First-principles data

AlN(10-10), with one NH2 on each top Al and one H on each top N, after replacing 2.2 NH2 per nm² by Cl (0.93 nm^2 surface supercell) was studied in r²SCAN+rVV10, where its valence band maximum of the slab's upper half relative to vacuum equals -5.94 eV and its E_CBM − E_vac for the slab's top half equals -1.50 eV.

Within HSE06//r²SCAN+rVV10, TiO₂(110) (rutile, initially clean) + 5.2 HF(ads) per nm² (1.15 nm^2 surface supercell) (remark: a rebuilt layer, which a real surface needn't reach; sensitive to the slab's thickness) is found to have a valence band maximum of the slab's upper half relative to vacuum of -8.13 eV and an E_CBM − E_vac for the slab's top half of -4.58 eV.

initially bare β-Si3N4(10-10), after replacing 6.0 N per nm² by 3 F each (1.32 nm² cell) was studied in HSE06//r²SCAN+rVV10 (remark: a rebuilt layer, which a real surface needn't reach), where its valence band maximum of the slab's upper half relative to vacuum equals -8.75 eV and its E_CBM − E_vac for the slab's top half equals -2.77 eV.

initially clean amorphous HfO₂ after adsorption of 5.0 HF/nm² (1.20 nm^2 surface supercell) was studied in r²SCAN+rVV10 (remark: a rebuilt layer, which a real surface needn't reach; one patch of a glass that a learned potential made), where its valence band maximum of the slab's upper half relative to vacuum equals -6.83 eV and its E_CBM − E_vac for the slab's top half equals -2.54 eV.

(0001)-oriented GaN with OH (θ = 0.75) and H₂O (θ = 0.25) on separate top Ga atoms, after F-for-OH substitution at an areal density of 2.9 × 10¹⁴ cm⁻² (1.05 nm^2 surface supercell) was studied in HSE06//r²SCAN+rVV10 (remark: the polar slab has an unscreened field; the starting surface has a lower form), where its valence band maximum of the slab's upper half relative to vacuum equals -7.60 eV and its E_CBM − E_vac for the slab's top half equals -3.37 eV.

F-substituted a-Al₂O₃ (initially bare, 7.2 O nm⁻² replaced, 2 F for each) (1.11 nm^2 surface supercell) was studied in HSE06//r²SCAN+rVV10 (remark: a rebuilt layer, which a real surface needn't reach; one patch of a glass that a learned potential made; the slab may be too thin), where its valence band maximum of the slab's upper half relative to vacuum equals -9.49 eV and its E_CBM − E_vac for the slab's top half equals -3.03 eV.

Within HSE06//r²SCAN+rVV10, the clean amorphous InGaZnO₄ surface after O-to-S exchange at 12.0 sites per nm² (1.16 nm^2 surface supercell) (remark: a rebuilt layer, which a real surface needn't reach; one patch of a glass that a learned potential made; the slab may be too thin) is found to have a valence band maximum of the slab's upper half relative to vacuum of -7.20 eV and an E_CBM − E_vac for the slab's top half of -3.88 eV.

Within r²SCAN+rVV10, a rearranged form of amorphous SiO2 with free OH, after adsorbing 5.5 HF per nm² (1.45 nm² cell) (remark: a rebuilt layer, which a real surface needn't reach; one patch of a glass that a learned potential made) is found to have a valence band maximum of the slab's upper half relative to vacuum of -8.47 eV and an E_CBM − E_vac for the slab's top half of -2.08 eV.

Within HSE06//r²SCAN+rVV10, initially clean MgO(100) with 0.7 adsorbed HCl molecules per nm² (1.41 nm^2 surface supercell) is found to have a valence band maximum of the slab's upper half relative to vacuum of -6.98 eV and an E_CBM − E_vac for the slab's top half of -1.53 eV.

the hydroxylated (0001) face of hexagonal-phase La₂O₃ in a rearranged configuration with OH, after adsorbing 0.8 molecules of HCl per square nanometer (1.20 nm^2 surface supercell) was studied in r²SCAN+rVV10, where its valence band maximum of the slab's upper half relative to vacuum equals -5.66 eV and its E_CBM − E_vac for the slab's top half equals -1.41 eV.

H-covered InP(110) at a coverage of 4.1 H atoms/nm², starting from the clean surface (1.47 nm^2 surface supercell) was studied in r²SCAN+rVV10 (remark: this method missed its lab check on level shifts), where its valence band maximum of the slab's upper half relative to vacuum equals -5.30 eV and its E_CBM − E_vac for the slab's top half equals -3.72 eV.

Si(111):Cl with one Cl per top Si (1.15 nm^2 surface supercell) was studied in r²SCAN+rVV10, where its valence band maximum of the slab's upper half relative to vacuum equals -5.92 eV and its E_CBM − E_vac for the slab's top half equals -4.73 eV.